rev-vdW-DF2 on r2SCAN+rVV10 geometries gives one N2 molecule in amorphous WO3 (at one cell's lowest site, centred 2.98 Å from the nearest atom of the undisturbed glass, closest contact N to O 2.84 Å) (remark: not checked against measurements; a learned potential made the glass; its cells are open ones, with large voids) an E_sol (vs. free gas, < 0 if bound) of -0.26 eV.